DFT results

Ti₂RuCu (space group P4mm) by r2SCAN meta-GGA → V/N 14.4 Å³ per atom
TiPtSi (space group F-43m) by vdW-DF-cx → formation energy -0.93 eV per atom
zincblende SiGe (space group F-43m), +1% biaxial strain parallel to (001), zero out-of-plane strain by GFN1-xTB (tight binding) → directionally averaged hole effective mass (harmonic mean) 0.201 m₀, strain energy per atom 2.421 meV atom⁻¹, mean in-plane stress (negative in compression) 1.615 GPa
CsCl-type ScMg by DFT (PBEsol) → V/N 22.6 Å³ per atom